Relaxed structures from a DFT study of interstitial Ni at the Ga core of the Lomer edge dislocation in GaP (F-43m)

They can include metastable forms and reference structures, such as a clean host or a free molecule. Learned potentials proposed many of the starting structures, and made any amorphous part.

The defect in the dipole's cell (Ga280NiP280, charge +1, net moment 1 μB), relaxed in r2SCAN:
561
Lattice="19.1433 -19.3605 -1.9294 19.1434 19.3605 1.9258 0 0 15.4207" pbc="T T T"
Ga 8.975 -1.107 -0.056
Ga 19.147 -17.296 0
P 17.349 -15.858 0
P 21.158 -15.909 0
Ga 19.642 -11.758 0.001
Ga 23.473 -11.79 0.005
Ga 15.899 -11.657 0.001
Ga 12.141 -11.493 0
P 25.477 -10.45 0.002
P 21.579 -10.376 0.002
P 17.809 -10.32 0.001
P 10.204 -10.237 0.001
P 14.07 -10.244 0.001
Ga 8.296 -6.396 -0.003
Ga 12.128 -6.4 -0.001
Ga 15.883 -6.297 0.003
Ga 19.606 -6.219 0
Ga 23.459 -6.209 -0.001
Ga 27.384 -6.134 -0.002
Ga 31.32 -6.138 -0.004
P 10.214 -5.143 -0.002
P 6.469 -4.992 -0.002
P 13.963 -5.007 0.002
P 17.675 -4.838 0.001
P 21.483 -4.828 0
P 25.365 -4.774 -0.002
P 33.34 -4.778 -0.003
P 29.353 -4.663 -0.002
Ga 11.525 -1.143 -0.029
Ga 5.272 -0.783 0.009
Ga 15.194 -0.813 0.036
Ga 1.434 -0.714 0.003
Ga 18.999 -0.722 0.004
Ga 22.859 -0.671 0
Ga 35.849 -0.67 -0.002
Ga 26.794 -0.575 -0.001
Ga 31.91 -0.574 -0.002
P 13.154 0.545 0.074
P 18.77 -18.642 1.927
Ga 17.571 -14.497 1.927
Ga 21.379 -14.542 1.927
P 23.391 -13.194 1.926
P 19.529 -13.127 1.928
P 15.827 -12.98 1.928
Ga 14.065 -8.953 1.928
Ga 17.821 -8.984 1.929
Ga 21.596 -8.99 1.929
Ga 25.481 -9.022 1.929
Ga 10.206 -8.947 1.927
P 8.274 -7.682 1.926
P 12.139 -7.685 1.928
P 15.944 -7.61 1.929
P 19.691 -7.584 1.929
P 23.531 -7.611 1.928
P 27.42 -7.572 1.925
Ga 10.205 -3.857 1.915
Ga 6.592 -3.661 1.908
Ga 13.845 -3.685 1.916
Ga 17.501 -3.496 1.937
Ga 21.308 -3.455 1.928
Ga 25.237 -3.376 1.927
Ga 33.469 -3.379 1.926
Ga 29.353 -3.23 1.926
P 8.486 -2.36 1.901
P 11.952 -2.392 1.932
P 4.899 -2.116 1.933
P 19.313 -2.069 1.932
P 23.164 -2.033 1.928
P 35.543 -2.034 1.926
P 27.162 -1.928 1.926
P 31.544 -1.929 1.926
Ga 7.822 1.848 1.935
Ga 3.852 2.02 1.931
Ga 16.565 2.005 1.928
Ga 20.41 2.061 1.926
Ga 24.185 2.124 1.927
Ga 34.515 2.125 1.925
Ga 27.701 2.582 1.926
Ga 30.998 2.582 1.926
P 10.189 2.965 1.937
P 5.957 3.34 1.93
P 14.454 3.322 1.94
P 18.395 3.446 1.929
P 22.206 3.501 1.928
P 25.761 3.783 1.927
P 32.938 3.782 1.926
P 29.35 4.13 1.926
Ga 8.247 7.427 1.936
Ga 12.137 7.381 1.911
Ga 16.06 7.534 1.914
Ga 19.907 7.596 1.925
Ga 23.652 7.703 1.926
Ga 27.411 7.867 1.926
P 10.204 8.864 1.923
P 14.056 8.878 1.919
P 17.958 8.962 1.922
P 21.741 9.038 1.926
P 25.482 9.116 1.926
Ga 16.099 13.142 1.925
Ga 19.956 13.14 1.926
Ga 23.688 13.074 1.925
P 18.078 14.53 1.926
P 21.892 14.527 1.927
P 15.54 -2.144 1.953
Ga 12.59 1.84 1.972
Ga 8.293 -6.388 3.85
P 10.204 -5.128 3.849
P 6.471 -4.98 3.84
P 13.947 -4.997 3.847
Ga 14.067 10.317 3.849
Ga 19.154 -17.295 3.854
P 17.354 -15.859 3.854
P 21.167 -15.91 3.854
Ga 19.646 -11.759 3.855
Ga 23.484 -11.799 3.853
Ga 15.9 -11.656 3.856
Ga 12.141 -11.492 3.856
P 25.487 -10.458 3.853
P 21.586 -10.382 3.853
P 17.811 -10.321 3.856
P 10.205 -10.234 3.856
P 14.07 -10.243 3.856
Ga 12.116 -6.39 3.851
Ga 15.867 -6.29 3.851
Ga 19.603 -6.221 3.857
Ga 23.457 -6.207 3.854
Ga 27.385 -6.134 3.854
Ga 31.32 -6.139 3.853
P 17.671 -4.843 3.862
P 21.479 -4.827 3.855
P 25.364 -4.774 3.854
P 33.34 -4.779 3.853
P 29.353 -4.664 3.853
Ga 11.418 -1.154 3.872
Ga 8.999 -1.145 3.863
Ga 5.302 -0.776 3.86
Ga 15.119 -0.785 3.863
Ga 1.447 -0.711 3.857
Ga 18.97 -0.715 3.856
Ga 22.847 -0.669 3.854
Ga 35.856 -0.669 3.853
Ga 26.79 -0.574 3.854
Ga 31.912 -0.574 3.853
P 7.404 0.53 3.859
P 13.01 0.518 3.877
P 3.497 0.675 3.858
P 16.92 0.668 3.859
P 20.788 0.717 3.855
P 24.667 0.791 3.855
P 34.035 0.791 3.853
P 28.23 1.301 3.853
P 30.47 1.301 3.853
Ga 10.199 4.452 3.859
Ga 6.134 4.726 3.857
Ga 14.276 4.717 3.858
Ga 18.176 4.813 3.855
Ga 21.984 4.862 3.855
Ga 25.662 5.104 3.854
Ga 33.036 5.104 3.854
Ga 29.349 5.377 3.854
P 8.237 5.968 3.854
P 12.167 5.955 3.853
P 16.161 6.158 3.855
P 20.025 6.232 3.855
P 23.727 6.381 3.855
P 27.418 6.586 3.855
P 31.279 6.586 3.854
Ga 10.207 10.314 3.852
Ga 17.955 10.356 3.85
Ga 21.738 10.379 3.853
Ga 25.491 10.41 3.853
P 16.02 11.736 3.852
P 12.139 11.784 3.853
P 19.862 11.771 3.853
P 23.616 11.758 3.852
Ga 18.256 15.904 3.855
Ga 22.076 15.88 3.857
P 20.255 17.297 3.856
P 18.77 -18.642 5.781
Ga 17.571 -14.498 5.781
Ga 21.38 -14.542 5.78
P 23.391 -13.194 5.78
P 19.529 -13.128 5.781
P 15.827 -12.981 5.782
Ga 17.813 -8.978 5.781
Ga 21.596 -8.993 5.778
Ga 25.481 -9.022 5.777
Ga 10.203 -8.941 5.782
Ga 14.059 -8.947 5.782
P 8.273 -7.672 5.783
P 12.134 -7.675 5.782
P 15.934 -7.601 5.782
P 19.691 -7.588 5.78
P 23.53 -7.611 5.779
P 27.42 -7.573 5.781
Ga 10.201 -3.858 5.783
Ga 6.574 -3.69 5.783
Ga 13.843 -3.699 5.783
Ga 17.483 -3.481 5.782
Ga 21.301 -3.453 5.782
Ga 25.234 -3.375 5.781
Ga 33.47 -3.379 5.781
Ga 29.352 -3.23 5.781
P 8.449 -2.401 5.783
P 11.964 -2.417 5.783
P 4.903 -2.118 5.783
P 15.512 -2.127 5.782
P 19.301 -2.064 5.782
P 23.158 -2.032 5.781
P 35.545 -2.033 5.78
P 27.159 -1.927 5.781
P 31.545 -1.929 5.781
Ga 12.565 1.848 5.782
Ga 7.844 1.852 5.782
Ga 3.866 2.023 5.783
Ga 16.547 2.019 5.782
Ga 20.403 2.063 5.782
Ga 24.182 2.125 5.782
Ga 34.518 2.125 5.78
Ga 27.701 2.582 5.781
Ga 30.999 2.582 5.781
P 10.2 2.983 5.782
P 5.972 3.341 5.782
P 14.438 3.333 5.782
P 18.389 3.447 5.782
P 22.202 3.501 5.782
P 25.76 3.782 5.781
P 32.939 3.782 5.781
P 29.35 4.13 5.781
Ga 8.262 7.414 5.782
Ga 12.144 7.405 5.782
Ga 16.071 7.554 5.782
Ga 19.912 7.6 5.783
Ga 23.655 7.706 5.782
Ga 27.412 7.869 5.782
P 10.206 8.871 5.782
P 14.064 8.891 5.782
P 17.968 8.973 5.782
P 21.746 9.043 5.783
P 25.484 9.121 5.782
Ga 16.098 13.139 5.783
Ga 19.956 13.138 5.782
Ga 23.695 13.081 5.774
P 18.077 14.528 5.782
P 21.89 14.526 5.783
Ga 19.147 -17.297 7.709
P 17.349 -15.858 7.709
P 21.158 -15.91 7.707
Ga 19.64 -11.757 7.706
Ga 23.473 -11.791 7.702
Ga 15.897 -11.655 7.708
Ga 12.139 -11.492 7.709
P 25.476 -10.45 7.704
P 21.578 -10.377 7.705
P 17.807 -10.32 7.707
P 10.203 -10.233 7.709
P 14.068 -10.242 7.708
Ga 8.293 -6.389 7.716
Ga 12.116 -6.391 7.714
Ga 15.868 -6.29 7.714
Ga 19.604 -6.223 7.706
Ga 23.458 -6.21 7.707
Ga 27.383 -6.134 7.708
Ga 31.319 -6.138 7.709
P 10.205 -5.129 7.717
P 6.472 -4.979 7.727
P 13.947 -4.997 7.718
P 17.671 -4.844 7.702
P 21.48 -4.829 7.707
P 25.363 -4.774 7.708
P 33.34 -4.778 7.709
P 29.352 -4.664 7.709
Ga 11.417 -1.153 7.692
Ga 8.999 -1.145 7.703
Ga 5.302 -0.776 7.706
Ga 15.119 -0.785 7.702
Ga 1.447 -0.711 7.71
Ga 18.97 -0.716 7.708
Ga 22.847 -0.669 7.709
Ga 35.856 -0.669 7.707
Ga 26.79 -0.574 7.708
Ga 31.912 -0.574 7.708
P 7.403 0.53 7.706
P 13.01 0.519 7.687
P 3.497 0.675 7.709
P 16.92 0.668 7.705
P 20.788 0.717 7.709
P 24.667 0.791 7.709
P 34.035 0.791 7.707
P 28.23 1.301 7.708
P 30.47 1.301 7.708
Ga 10.199 4.452 7.704
Ga 6.134 4.726 7.707
Ga 14.276 4.717 7.707
Ga 18.175 4.813 7.71
Ga 21.984 4.862 7.709
Ga 25.662 5.104 7.708
Ga 33.036 5.104 7.708
Ga 29.348 5.377 7.708
P 8.237 5.968 7.71
P 12.167 5.955 7.711
P 16.161 6.158 7.71
P 20.025 6.231 7.709
P 23.727 6.381 7.709
P 27.418 6.586 7.708
P 31.278 6.586 7.708
Ga 10.208 10.313 7.713
Ga 14.068 10.317 7.715
Ga 17.956 10.356 7.714
Ga 21.745 10.387 7.71
Ga 25.493 10.416 7.709
P 16.02 11.735 7.713
P 12.139 11.783 7.712
P 19.863 11.771 7.712
P 23.623 11.771 7.71
Ga 18.257 15.905 7.71
Ga 22.077 15.884 7.709
P 20.257 17.298 7.709
P 18.758 -18.644 9.635
Ga 17.562 -14.497 9.636
Ga 21.36 -14.541 9.633
P 23.364 -13.179 9.629
P 19.516 -13.122 9.634
P 15.821 -12.979 9.636
Ga 14.065 -8.953 9.637
Ga 17.82 -8.984 9.636
Ga 21.595 -8.992 9.635
Ga 25.48 -9.024 9.635
Ga 10.205 -8.947 9.639
P 8.273 -7.682 9.64
P 12.139 -7.685 9.637
P 15.943 -7.611 9.636
P 19.69 -7.585 9.636
P 23.53 -7.612 9.635
P 27.418 -7.572 9.636
Ga 13.845 -3.684 9.65
Ga 17.501 -3.497 9.626
Ga 21.308 -3.456 9.634
Ga 25.236 -3.376 9.635
Ga 33.469 -3.378 9.636
Ga 29.352 -3.229 9.635
P 11.95 -2.392 9.633
P 4.899 -2.115 9.633
P 15.54 -2.144 9.611
P 19.312 -2.07 9.632
P 23.163 -2.034 9.635
P 35.544 -2.034 9.635
P 27.161 -1.928 9.635
P 31.544 -1.929 9.635
Ga 7.821 1.848 9.629
Ga 12.589 1.841 9.591
Ga 3.852 2.02 9.636
Ga 16.565 2.005 9.636
Ga 20.409 2.061 9.637
Ga 24.185 2.124 9.637
Ga 34.515 2.125 9.635
Ga 27.701 2.582 9.636
Ga 30.998 2.582 9.636
P 10.189 2.966 9.627
P 5.956 3.34 9.635
P 14.454 3.323 9.625
P 18.395 3.446 9.636
P 22.206 3.501 9.636
P 25.761 3.783 9.636
P 32.937 3.782 9.635
P 29.349 4.13 9.636
Ga 8.246 7.428 9.628
Ga 19.908 7.598 9.638
Ga 23.653 7.706 9.636
Ga 27.411 7.869 9.635
P 10.204 8.864 9.642
P 14.057 8.878 9.645
P 17.959 8.962 9.643
P 21.743 9.041 9.636
P 25.483 9.12 9.635
Ga 16.099 13.142 9.639
Ga 19.957 13.139 9.638
Ga 23.696 13.082 9.645
P 18.078 14.53 9.638
P 21.892 14.527 9.636
Ga 10.204 -3.859 9.651
Ga 6.592 -3.66 9.66
P 8.487 -2.358 9.666
Ga 12.138 7.381 9.653
Ga 16.06 7.534 9.65
Ga 15.198 -0.815 11.53
P 13.156 0.545 11.488
Ga 10.126 4.463 11.51
Ga 19.117 -17.297 11.564
P 17.329 -15.855 11.564
P 21.104 -15.9 11.564
Ga 19.641 -11.759 11.564
Ga 23.473 -11.794 11.564
Ga 15.899 -11.657 11.565
Ga 12.14 -11.494 11.565
P 25.478 -10.455 11.563
P 21.579 -10.378 11.564
P 17.809 -10.321 11.565
P 10.204 -10.238 11.565
P 14.07 -10.245 11.565
Ga 8.296 -6.396 11.569
Ga 12.128 -6.401 11.566
Ga 15.882 -6.297 11.562
Ga 19.606 -6.22 11.564
Ga 23.459 -6.209 11.563
Ga 27.383 -6.133 11.563
Ga 31.319 -6.137 11.563
P 10.214 -5.143 11.569
P 6.469 -4.993 11.568
P 13.962 -5.008 11.563
P 17.675 -4.838 11.563
P 21.483 -4.828 11.563
P 25.365 -4.774 11.563
P 33.339 -4.777 11.563
P 29.352 -4.663 11.563
Ga 8.97 -1.108 11.627
Ga 11.531 -1.147 11.596
Ga 5.271 -0.783 11.557
Ga 1.434 -0.714 11.564
Ga 18.999 -0.723 11.56
Ga 22.859 -0.671 11.563
Ga 35.849 -0.67 11.562
Ga 26.794 -0.575 11.563
Ga 31.91 -0.574 11.563
P 7.348 0.542 11.566
P 3.472 0.674 11.563
P 16.976 0.659 11.558
P 20.81 0.714 11.562
P 24.676 0.79 11.563
P 34.029 0.79 11.562
P 28.231 1.301 11.563
P 30.47 1.301 11.563
Ga 14.269 4.625 11.598
Ga 6.091 4.736 11.552
Ga 18.173 4.805 11.568
Ga 21.984 4.861 11.564
Ga 25.661 5.104 11.563
Ga 33.031 5.104 11.563
Ga 29.346 5.377 11.563
P 12.151 5.906 11.582
P 8.195 5.984 11.555
P 16.138 6.123 11.576
P 20.022 6.228 11.564
P 23.725 6.381 11.563
P 27.417 6.587 11.563
P 31.276 6.587 11.562
Ga 10.204 10.314 11.566
Ga 14.066 10.315 11.569
Ga 17.954 10.355 11.568
Ga 21.737 10.378 11.565
Ga 25.49 10.41 11.565
P 16.019 11.735 11.567
P 12.137 11.783 11.566
P 19.861 11.771 11.566
P 23.615 11.757 11.566
Ga 18.257 15.905 11.564
Ga 22.076 15.881 11.562
P 20.256 17.297 11.562
P 18.758 -18.644 13.494
Ga 17.562 -14.498 13.493
Ga 21.36 -14.541 13.495
P 23.364 -13.179 13.499
P 19.517 -13.123 13.494
P 15.822 -12.979 13.494
Ga 14.068 -8.954 13.493
Ga 17.82 -8.983 13.493
Ga 21.596 -8.992 13.492
Ga 25.48 -9.023 13.492
Ga 10.207 -8.949 13.493
P 8.273 -7.686 13.494
P 12.141 -7.688 13.493
P 15.944 -7.608 13.493
P 19.691 -7.584 13.492
P 23.531 -7.612 13.491
P 27.418 -7.572 13.491
Ga 10.23 -3.87 13.493
Ga 6.568 -3.686 13.493
Ga 13.892 -3.71 13.493
Ga 17.501 -3.485 13.492
Ga 21.311 -3.455 13.492
Ga 25.238 -3.375 13.491
Ga 33.469 -3.378 13.491
Ga 29.353 -3.229 13.491
P 8.479 -2.408 13.495
P 12.002 -2.427 13.495
P 4.901 -2.114 13.494
P 15.546 -2.123 13.494
P 19.32 -2.068 13.492
P 23.167 -2.034 13.492
P 35.543 -2.033 13.49
P 27.163 -1.928 13.491
P 31.544 -1.928 13.491
Ga 11.023 1.041 13.469
Ni 13.306 1.331 13.492
Ga 7.582 1.899 13.493
Ga 3.773 2.024 13.494
Ga 16.611 1.994 13.493
Ga 20.431 2.056 13.492
Ga 24.193 2.123 13.492
Ga 34.503 2.124 13.49
Ga 27.702 2.582 13.491
Ga 30.994 2.582 13.491
P 9.738 3.067 13.49
P 14.485 3.19 13.493
P 5.8 3.389 13.493
P 18.43 3.439 13.492
P 22.219 3.502 13.492
P 25.765 3.784 13.491
P 32.931 3.784 13.491
P 29.348 4.131 13.491
Ga 8.249 7.421 13.493
Ga 12.13 7.379 13.493
Ga 16.06 7.532 13.493
Ga 19.905 7.594 13.492
Ga 23.651 7.703 13.492
Ga 27.411 7.867 13.492
P 10.201 8.863 13.493
P 14.054 8.874 13.493
P 17.957 8.961 13.493
P 21.739 9.037 13.492
P 25.481 9.116 13.492
Ga 16.099 13.143 13.493
Ga 19.956 13.14 13.492
Ga 23.688 13.074 13.492
P 18.078 14.53 13.492
P 21.892 14.528 13.492
P 7.35 0.541 15.42
P 3.472 0.674 15.425
P 16.975 0.659 15.427
P 20.81 0.714 15.422
P 24.676 0.791 15.42
P 34.029 0.79 15.419
P 28.231 1.301 15.419
P 30.47 1.302 15.419
Ga 14.269 4.625 15.388
Ga 6.091 4.736 15.434
Ga 18.172 4.804 15.416
Ga 21.983 4.86 15.42
Ga 25.66 5.103 15.419
Ga 33.032 5.104 15.419
Ga 29.347 5.377 15.419
P 12.151 5.906 15.403
P 8.196 5.982 15.43
P 16.138 6.123 15.41
P 20.021 6.227 15.42
P 23.725 6.379 15.42
P 27.417 6.586 15.42
P 31.276 6.586 15.419
Ga 10.204 10.314 15.419
Ga 14.066 10.316 15.416
Ga 17.954 10.355 15.418
Ga 21.737 10.378 15.419
Ga 25.489 10.408 15.419
P 16.019 11.735 15.419
P 12.137 11.783 15.419
P 19.861 11.771 15.419
P 23.615 11.757 15.419
Ga 18.257 15.905 15.42
Ga 22.076 15.881 15.42
P 20.256 17.298 15.42
Ga 10.128 4.461 15.473
